Simulation summary

At the TASK level, C on Si's site near the interface of SiO2 on the polar faces of 4H-SiC (1.4 Å into the 4H-SiC from interface 2, the C face, (000-1), of 4H-SiC against SiO2) (remark: one site in one model; one charge is only metastable; the same calculation in HSE06 missed its lab check) shows an ε(+1/0) − E_VBM, 4H-SiC of -0.32 eV and an ε(0/-1) − E_VBM, 4H-SiC of 3.20 eV. According to HISS, a C dangling bond (backed by three Si) with added SH near the interface of Al2O3 on 4H-SiC(0001) (1.1 Å into the 4H-SiC from interface 2, the C face, (000-1), of 4H-SiC against Al2O3) (remark: one site in one model; a lower structure may be missing; the passivant also bonds to other atoms; the passivant doesn't stay bonded at the defect; the defect moves or rebonds away from this site; a nearby site is lower; a lower state of another sort isn't counted; its depth differs with its charge; the same calculation in HSE06 missed its lab check) has an ε(0/-1) − E_VBM, 4H-SiC of 2.43 eV.